Calculated properties

[HSE06] CsRb3As4H4 (No. 1): calculated bandgap = 0.99 eV
[r²SCAN] CaMgAgAuCd (No. 20), lattice parameters set to CaMgAgAuZn values: calculated bandgap = 0.00 eV